Computed values

DFT-r2SCAN run on La3SbO7 (P-1, #2) finished: electron effective mass = 1.10 mₑ